{"compound": "MnZn4", "space_group": "Im-3m, #229", "system": "+2% strain along [001], no Poisson relaxation", "method": "DFT (PBEsol)", "remark": "not the ground state; doubtful", "D(E) averaged from about 0.4 eV below to about 0.4 eV above EF [states/eV per atom]": 0.754}
{"compound": "MoReS4", "space_group": "P-3m1, #164", "method": "BLYP", "D(E) averaged from about 0.4 eV below to about 0.4 eV above EF [states/eV per atom]": 0.456}
{"compound": "Ir2WTiO8", "space_group": "Pm, #6", "method": "DFT (PBE)", "D(E) averaged from about 0.4 eV below to about 0.4 eV above EF [states/eV per atom]": 0.402}
{"compound": "MnFePtNi", "space_group": "Pmmm, #47", "method": "r²SCAN+rVV10", "D(E) averaged from about 0.4 eV below to about 0.4 eV above EF [states/eV per atom]": 0.618, "highest spin magnetic moment among all atomic sites [μ_B]": 3.638}
{"compound": "Hf3W3CN5", "space_group": "P3m1, #156", "method": "revTPSS", "D(E) averaged from about 0.4 eV below to about 0.4 eV above EF [states/eV per atom]": 0.420}
{"compound": "WSeO6", "space_group": "Cmm2, #35", "system": "fixed WMoO6 cell", "method": "revTPSS", "D(E) averaged from about 0.4 eV below to about 0.4 eV above EF [states/eV per atom]": 0.266}
{"compound": "ZrNbN2", "space_group": "Pmmn, #59", "method": "DFT (PBE)", "D(E) averaged from about 0.4 eV below to about 0.4 eV above EF [states/eV per atom]": 0.352}
{"compound": "δ3-MoN", "system": "-4.5% axial strain in the [0001] direction", "method": "DFT (PBEsol)", "remark": "doubtful: the average over energy may be far from the value at the Fermi level itself, and can even change the other way", "D(E) averaged from about 0.4 eV below to about 0.4 eV above EF [states/eV per atom]": 0.368}
{"compound": "Mo3ReS8", "space_group": "Pmm2, #25", "system": "+1% axial strain in the [100] direction", "method": "optB88-vdW", "D(E) averaged from about 0.4 eV below to about 0.4 eV above EF [states/eV per atom]": 0.249}
{"compound": "TaMn6Al3As3", "space_group": "P-6m2, #187", "system": "under biaxial strain of -1.2% in the (0001) plane", "method": "DFT (PBEsol)", "D(E) averaged from about 0.4 eV below to about 0.4 eV above EF [states/eV per atom]": 0.719, "spin polarisation in the vicinity of the Fermi level [%]": 11.93, "highest spin magnetic moment among all atomic sites [μ_B]": 1.897, "strain energy per atom [meV atom⁻¹]": 5.263, "direction-averaged in-plane stress σip (positive for tension) [GPa]": -5.066}
{"compound": "HfZrTi2Si8", "space_group": "Amm2, #38", "method": "AM05", "D(E) averaged from about 0.4 eV below to about 0.4 eV above EF [states/eV per atom]": 0.273}
{"compound": "NbSSe", "space_group": "P-6m2, #187", "system": "+3% axial strain in the [0001] direction", "method": "DFT (PBEsol)", "remark": "doubtful", "D(E) averaged from about 0.4 eV below to about 0.4 eV above EF [states/eV per atom]": 0.695}
{"compound": "Hf4Se5Te3", "space_group": "Cm", "system": "Cm order with 46% unlike pairs", "method": "RPBE", "D(E) averaged from about 0.4 eV below to about 0.4 eV above EF [states/eV per atom]": 0.170}
{"compound": "Fe3C2Ge", "space_group": "P63/mmc, #194", "method": "LAK", "D(E) averaged from about 0.4 eV below to about 0.4 eV above EF [states/eV per atom]": 0.484, "spin polarisation in the vicinity of the Fermi level [%]": -51.67, "highest spin magnetic moment among all atomic sites [μ_B]": 2.774}
{"compound": "ordered NbAs0.5P0.5", "space_group": "Imm2, #44", "system": "+2% axial strain in the [001] direction", "method": "DFT (PBE)", "D(E) averaged from about 0.4 eV below to about 0.4 eV above EF [states/eV per atom]": 0.302, "strain energy per atom [meV atom⁻¹]": 3.522, "σ (uniaxial, tension positive) [GPa]": 3.444}
{"compound": "LaPbAlNbO6", "space_group": "P42/mmc, #131", "method": "DFT (r2SCAN)", "D(E) averaged from about 0.4 eV below to about 0.4 eV above EF [states/eV per atom]": 0.297, "configurational energy (F-43m ordering taken as zero) [meV atom⁻¹]": 8.395}
{"compound": "AuAlTe2", "space_group": "I4/mcm, #140", "method": "DFT (LDA)", "D(E) averaged from about 0.4 eV below to about 0.4 eV above EF [states/eV per atom]": 0.453}
{"compound": "Hf2NbTi3C6", "space_group": "C2/m", "system": "-3.6% biaxial strain in the (001) plane, other dimensions held", "method": "DFT (PBE)", "D(E) averaged from about 0.4 eV below to about 0.4 eV above EF [states/eV per atom]": 0.205, "strain energy per atom [meV atom⁻¹]": 67.06, "direction-averaged in-plane stress σip (positive for tension) [GPa]": -28.43}
{"compound": "HfW2TiO8", "space_group": "P2/m, #10", "system": "under biaxial strain of +2.4% in the (001) plane", "method": "DFT (PBE)", "D(E) averaged from about 0.4 eV below to about 0.4 eV above EF [states/eV per atom]": 0.590}
{"compound": "TiVO4", "space_group": "Pc, #7", "system": "applied [001]–[010] shear of +1.12%", "method": "DFT (PBEsol)", "D(E) averaged from about 0.4 eV below to about 0.4 eV above EF [states/eV per atom]": 0.380, "spin polarisation in the vicinity of the Fermi level [%]": 82.38, "highest spin magnetic moment among all atomic sites [μ_B]": 0.945, "strain energy per atom [meV atom⁻¹]": 0.622, "σ_shear [GPa]": 1.795}
{"compound": "TiRuPt2Si8", "space_group": "P2/m", "system": "at 4 GPa", "method": "DFT (r2SCAN)", "D(E) averaged from about 0.4 eV below to about 0.4 eV above EF [states/eV per atom]": 0.329}
{"compound": "TaGeC2", "space_group": "P3m1", "system": "on the lattice of TaSiC2", "method": "DFT (r2SCAN)", "remark": "doubtful", "D(E) averaged from about 0.4 eV below to about 0.4 eV above EF [states/eV per atom]": 0.161}
{"compound": "AgCu3As4S4", "space_group": "Pm", "system": "-1% biaxial strain in the (001) plane", "method": "DFT (PBEsol)", "D(E) averaged from about 0.4 eV below to about 0.4 eV above EF [states/eV per atom]": 0.103, "strain energy per atom [meV atom⁻¹]": 1.604, "direction-averaged in-plane stress σip (positive for tension) [GPa]": -1.238}
{"compound": "MnCo2NiAl4", "space_group": "Pmmm", "system": "Pmmm order", "method": "DFT (PBE)", "D(E) averaged from about 0.4 eV below to about 0.4 eV above EF [states/eV per atom]": 0.505, "spin polarisation in the vicinity of the Fermi level [%]": -26.44, "highest spin magnetic moment among all atomic sites [μ_B]": 1.287}